First-principles data

At the r2SCAN+D4 level, Ge3Sb2Se6 [P3m1] shows a theoretical least direct gap of 0.37 eV.

At the revTPSS level, interstitial H in orthorhombic PtSi [Pnma] (remark: in a cell of 16 atoms) shows a binding energy of one added H atom of -1.68 eV and a volume that one added H atom takes up of 6.1 Å³.